Relaxed structures from a DFT study of these cases:
- the reaction Si* + iPrOH(g) → Si(OiPr)* + H* (on O) at a top Si atom (originally bonded to 4 O) on amorphous SiO2 with 1.4 free OH per nm²
- a top Si atom (originally bonded to 4 O) carrying 1 OiPr (the surface has 1 H on its O atoms) on amorphous SiO2 with 1.4 free OH per nm²

They can include metastable forms and reference structures, such as a clean host or a free molecule. Learned potentials proposed many of the starting structures, and made any amorphous part.

A slab (C3H16O59Si29), relaxed in r2SCAN+rVV10 with the first 34 atoms held:
107
Lattice="12.0481 0 0 -0.1842 12.0409 0 0 0 30" pbc="T T F"
H 6.495 8.504 6
H 1.397 2.37 6.221
H 5.891 4.253 6.189
H 11.44 11.547 6.235
O 0.269 11.591 6.618
O 0.771 2.226 6.933
O 8.161 3.645 7.092
H 10.633 4.226 7.212
Si 6.606 3.958 7.436
Si 6.571 8.685 7.449
Si 0.771 0.764 7.654
O 7.192 10.182 7.744
H 2.94 4.14 7.884
Si 9.444 3.98 8.027
O 5.941 2.668 8.148
O 7.549 7.546 8.092
O 5.076 8.57 8.086
O 2.237 0.405 8.21
O 6.488 5.182 8.481
O 9.145 0.083 8.704
O 11.695 0.874 8.784
O 9.067 5.368 8.81
O 3.884 10.753 8.875
O 9.703 2.679 8.951
Si 7.654 6.183 8.968
Si 7.948 10.878 9.001
Si 3.326 0.06 9.346
Si 10.2 1.178 9.301
Si 4.285 9.267 9.312
O 8.806 9.659 9.647
O 2.968 8.441 9.835
O 6.863 11.426 10.101
O 5.329 9.28 10.562
O 2.308 11.819 10.685
Si 3.039 4.289 9.374
O 4.467 1.142 9.64
Si 5.367 2.463 9.625
O 3.059 5.879 9.577
O 4.417 3.699 10.023
O 1.816 3.622 10.221
O 6.7 2.352 10.536
O 7.3 6.423 10.523
Si 2.839 7.054 10.638
O 10.397 1.079 10.881
O 1.39 6.872 11.341
Si 9.125 9.439 11.267
O 9.104 3.198 11.617
O 11.766 3.226 11.742
O 4.074 7.122 11.696
O 10.577 9.997 11.702
Si 7.07 11.537 11.699
Si 7.693 2.445 11.776
Si 1.332 3.353 11.754
O 8.955 7.91 11.773
Si 10.463 2.315 11.939
Si 5.011 8.436 11.945
Si 7.622 6.993 12
O 7.994 10.288 12.075
Si 1.993 0.293 12.154
O 8.157 0.852 12.158
O 1.975 1.934 12.248
O 6.416 7.94 12.531
O 0.318 11.782 12.478
O 5.762 11.811 12.603
O 1.692 4.667 12.689
Si 1.049 6.197 12.786
O 4.21 9.426 12.907
O 6.869 2.978 13.015
Si 11.269 10.7 13.01
O 7.742 5.798 13.07
O 11.528 6.016 13.149
O 2.853 11.737 13.242
O 10.359 1.631 13.367
O 1.642 7.298 13.849
O 0.066 9.552 13.808
Si 9.154 0.577 13.947
O 10.06 11.338 13.922
Si 3.604 10.485 13.953
Si 6.02 12.003 14.257
O 7.607 11.644 14.389
Si 7.131 2.612 14.586
O 9.557 4.983 14.649
Si 7.975 5.386 14.642
Si 10.825 5.983 14.635
Si 1.222 8.708 14.587
O 8.545 1.869 14.845
H 0.264 3.694 14.815
O 2.516 9.656 14.817
O 5.978 1.476 14.856
O 4.843 11.059 14.859
O 10.228 7.44 15.042
O 7.126 4.1 15.215
H 2.416 4.776 15.434
H 10.846 8.058 15.463
O 7.585 6.599 15.627
H 8.222 7.323 15.619
O 11.943 5.528 15.729
C 0.379 4.153 15.806
O 0.594 8.322 16.039
H 2.26 3.198 16.215
C 1.846 4.206 16.169
H 0.698 7.398 16.308
H 10.545 3.363 16.501
C 11.59 3.385 16.806
H 11.949 2.356 16.875
H 1.971 4.673 17.149
H 11.667 3.845 17.793

A slab (C3H16O59Si29), relaxed in r2SCAN+rVV10 with the first 34 atoms held:
107
Lattice="12.0481 0 0 -0.1842 12.0409 0 0 0 30" pbc="T T F"
H 6.495 8.504 6
H 1.397 2.37 6.221
H 5.891 4.253 6.189
H 11.44 11.547 6.235
O 0.269 11.591 6.618
O 0.771 2.226 6.933
O 8.161 3.645 7.092
H 10.633 4.226 7.212
Si 6.606 3.958 7.436
Si 6.571 8.685 7.449
Si 0.771 0.764 7.654
O 7.192 10.182 7.744
H 2.94 4.14 7.884
Si 9.444 3.98 8.027
O 5.941 2.668 8.148
O 7.549 7.546 8.092
O 5.076 8.57 8.086
O 2.237 0.405 8.21
O 6.488 5.182 8.481
O 9.145 0.083 8.704
O 11.695 0.874 8.784
O 9.067 5.368 8.81
O 3.884 10.753 8.875
O 9.703 2.679 8.951
Si 7.654 6.183 8.968
Si 7.948 10.878 9.001
Si 3.326 0.06 9.346
Si 10.2 1.178 9.301
Si 4.285 9.267 9.312
O 8.806 9.659 9.647
O 2.968 8.441 9.835
O 6.863 11.426 10.101
O 5.329 9.28 10.562
O 2.308 11.819 10.685
Si 3.038 4.288 9.374
O 4.467 1.143 9.64
Si 5.366 2.464 9.625
O 3.055 5.878 9.577
O 4.416 3.7 10.023
O 1.815 3.62 10.22
O 6.699 2.355 10.536
O 7.302 6.422 10.524
Si 2.839 7.054 10.638
O 10.398 1.079 10.881
O 1.391 6.873 11.343
Si 9.126 9.439 11.267
O 9.105 3.198 11.618
O 11.767 3.224 11.745
O 4.075 7.12 11.694
O 10.578 9.996 11.703
Si 7.071 11.538 11.699
Si 7.693 2.445 11.776
Si 1.333 3.352 11.754
O 8.955 7.911 11.774
Si 10.462 2.314 11.94
Si 5.011 8.436 11.944
Si 7.622 6.993 12.002
O 7.996 10.29 12.075
Si 1.994 0.292 12.154
O 8.156 0.854 12.155
O 1.976 1.933 12.249
O 6.415 7.942 12.53
O 0.32 11.78 12.479
O 5.763 11.81 12.603
O 1.693 4.666 12.688
Si 1.051 6.196 12.787
O 4.209 9.425 12.906
O 6.871 2.978 13.016
Si 11.271 10.698 13.011
O 7.74 5.803 13.076
O 11.529 6.014 13.149
O 2.854 11.737 13.243
O 10.358 1.628 13.367
O 0.066 9.548 13.809
O 1.644 7.295 13.853
O 10.062 11.336 13.925
Si 9.157 0.576 13.951
Si 3.605 10.484 13.953
Si 6.021 12.001 14.257
O 7.608 11.643 14.388
Si 7.132 2.61 14.586
O 9.559 4.976 14.645
Si 7.977 5.383 14.646
Si 10.828 5.974 14.635
Si 1.224 8.706 14.588
O 8.546 1.868 14.848
H 0.242 3.676 14.803
O 2.517 9.655 14.816
O 5.978 1.474 14.855
O 4.845 11.056 14.859
O 10.232 7.431 15.048
O 7.126 4.098 15.217
H 2.41 4.732 15.418
H 10.851 8.053 15.46
O 7.596 6.589 15.643
H 8.245 7.304 15.647
O 11.947 5.511 15.725
C 0.368 4.13 15.796
O 0.596 8.324 16.041
H 2.239 3.149 16.186
C 1.838 4.163 16.152
H 0.705 7.402 16.316
H 10.527 3.36 16.497
C 11.575 3.367 16.796
H 11.92 2.333 16.857
H 1.975 4.619 17.134
H 11.664 3.82 17.785

A slab (C3H16O59Si29), relaxed in r2SCAN+rVV10 with the first 34 atoms held:
107
Lattice="12.0481 0 0 -0.1842 12.0409 0 0 0 30" pbc="T T F"
H 6.495 8.504 6
H 1.397 2.37 6.221
H 5.891 4.253 6.189
H 11.44 11.547 6.235
O 0.269 11.591 6.618
O 0.771 2.226 6.933
O 8.161 3.645 7.092
H 10.633 4.226 7.212
Si 6.606 3.958 7.436
Si 6.571 8.685 7.449
Si 0.771 0.764 7.654
O 7.192 10.182 7.744
H 2.94 4.14 7.884
Si 9.444 3.98 8.027
O 5.941 2.668 8.148
O 7.549 7.546 8.092
O 5.076 8.57 8.086
O 2.237 0.405 8.21
O 6.488 5.182 8.481
O 9.145 0.083 8.704
O 11.695 0.874 8.784
O 9.067 5.368 8.81
O 3.884 10.753 8.875
O 9.703 2.679 8.951
Si 7.654 6.183 8.968
Si 7.948 10.878 9.001
Si 3.326 0.06 9.346
Si 10.2 1.178 9.301
Si 4.285 9.267 9.312
O 8.806 9.659 9.647
O 2.968 8.441 9.835
O 6.863 11.426 10.101
O 5.329 9.28 10.562
O 2.308 11.819 10.685
Si 3.043 4.298 9.377
O 4.467 1.145 9.639
Si 5.367 2.465 9.627
O 3.046 5.885 9.604
O 4.428 3.711 10.02
O 1.828 3.613 10.212
O 6.701 2.348 10.544
O 7.325 6.413 10.532
Si 2.817 7.065 10.662
O 10.395 1.069 10.878
Si 9.129 9.463 11.263
O 1.372 6.875 11.381
O 9.12 3.208 11.599
O 11.782 3.238 11.695
O 4.059 7.144 11.715
O 10.576 10.038 11.672
Si 7.067 11.553 11.7
Si 7.703 2.465 11.775
Si 1.355 3.366 11.755
O 8.971 7.936 11.773
Si 10.485 2.327 11.896
Si 7.657 6.998 11.999
Si 5.018 8.443 11.954
O 7.988 10.301 12.076
Si 2.001 0.306 12.152
O 8.174 0.867 12.17
O 1.986 1.943 12.24
O 6.425 7.917 12.532
O 0.321 11.81 12.475
O 5.765 11.86 12.601
O 1.75 4.672 12.675
Si 1.088 6.194 12.849
O 4.267 9.449 12.939
O 6.903 3.028 13.016
Si 11.283 10.711 12.991
O 7.855 5.835 13.095
O 2.871 11.753 13.225
O 10.378 1.657 13.339
O 11.613 5.915 13.355
O 0.067 9.543 13.747
Si 9.146 0.583 13.913
O 1.672 7.33 13.866
O 10.056 11.36 13.885
Si 3.605 10.506 13.961
Si 6.202 0.012 14.26
H 11.056 2.865 14.408
O 7.601 11.669 14.389
Si 7.178 2.662 14.586
Si 1.2 8.728 14.613
O 11.619 3.589 14.736
Si 11.159 5.129 14.735
Si 7.993 5.5 14.696
O 8.587 1.894 14.817
O 2.502 9.693 14.805
O 6.017 1.533 14.858
O 9.572 5.301 14.93
O 4.84 11.112 14.862
O 7.223 4.142 15.227
H 7.379 7.58 15.287
H 2.105 4.355 15.567
O 7.348 6.673 15.594
O 11.941 5.82 15.989
O 0.623 8.399 16.07
H 0.26 7.494 16.156
H 2.548 5.89 16.35
C 2.08 4.915 16.504
C 0.657 5.081 16.995
H 0.186 4.101 17.102
H 2.668 4.365 17.242
H 1.037 6.826 18.206
C 0.562 5.847 18.295
H 11.57 5.986 18.59
H 1.072 5.291 19.083

A slab (C3H16O59Si29), relaxed in r2SCAN+rVV10 with the first 34 atoms held:
107
Lattice="12.0481 0 0 -0.1842 12.0409 0 0 0 30" pbc="T T F"
H 6.495 8.504 6
H 1.397 2.37 6.221
H 5.891 4.253 6.189
H 11.44 11.547 6.235
O 0.269 11.591 6.618
O 0.771 2.226 6.933
O 8.161 3.645 7.092
H 10.633 4.226 7.212
Si 6.606 3.958 7.436
Si 6.571 8.685 7.449
Si 0.771 0.764 7.654
O 7.192 10.182 7.744
H 2.94 4.14 7.884
Si 9.444 3.98 8.027
O 5.941 2.668 8.148
O 7.549 7.546 8.092
O 5.076 8.57 8.086
O 2.237 0.405 8.21
O 6.488 5.182 8.481
O 9.145 0.083 8.704
O 11.695 0.874 8.784
O 9.067 5.368 8.81
O 3.884 10.753 8.875
O 9.703 2.679 8.951
Si 7.654 6.183 8.968
Si 7.948 10.878 9.001
Si 3.326 0.06 9.346
Si 10.2 1.178 9.301
Si 4.285 9.267 9.312
O 8.806 9.659 9.647
O 2.968 8.441 9.835
O 6.863 11.426 10.101
O 5.329 9.28 10.562
O 2.308 11.819 10.685
Si 3.018 4.279 9.374
O 4.465 1.145 9.64
Si 5.36 2.469 9.624
O 2.995 5.866 9.607
O 4.408 3.707 10.018
O 1.8 3.57 10.191
O 6.691 2.36 10.539
O 7.311 6.422 10.528
Si 2.828 7.063 10.653
O 10.405 1.082 10.881
Si 9.123 9.438 11.266
O 1.393 6.944 11.398
O 9.104 3.193 11.61
Si 1.336 3.35 11.743
O 4.082 7.117 11.689
O 10.575 10 11.699
Si 7.067 11.535 11.698
Si 7.693 2.443 11.773
O 11.767 3.233 11.758
O 8.96 7.912 11.783
Si 10.465 2.317 11.942
Si 5.015 8.432 11.941
Si 7.628 6.991 12.01
O 7.993 10.288 12.073
Si 1.995 0.292 12.153
O 8.153 0.849 12.153
O 1.969 1.928 12.243
O 6.418 7.939 12.531
O 0.333 11.757 12.5
O 1.76 4.684 12.61
O 5.758 11.806 12.602
Si 1.077 6.183 12.806
O 4.206 9.416 12.906
O 6.878 2.972 13.019
Si 11.267 10.686 13.014
O 7.738 5.805 13.09
O 11.568 5.961 13.183
O 2.871 11.75 13.234
O 10.349 1.617 13.362
O 0.036 9.511 13.813
Si 9.15 0.565 13.942
O 1.614 7.265 13.931
Si 3.61 10.491 13.939
O 10.063 11.328 13.932
Si 6.019 12 14.255
O 7.604 11.631 14.381
O 9.592 4.695 14.464
Si 7.135 2.607 14.59
Si 8.095 5.31 14.608
Si 11.053 5.356 14.623
Si 1.22 8.706 14.589
O 2.501 9.679 14.798
O 5.979 1.471 14.859
O 8.54 1.845 14.855
O 4.842 11.054 14.859
O 0.141 4.282 15.004
H 0.457 1.656 15.063
H 2.012 2.5 15.191
O 7.144 4.101 15.213
O 8.008 6.543 15.641
C 1.101 2.237 15.729
O 10.812 6.523 15.733
H 8.879 6.867 15.913
H 11.529 7.139 15.979
O 0.704 8.318 16.097
H 10.44 2.628 16.238
C 0.368 3.485 16.182
H 1.371 1.622 16.589
H 0.607 9.038 16.724
H 1.019 4.075 16.837
C 11.119 3.169 16.899
H 10.62 4.079 17.238
H 11.324 2.553 17.778
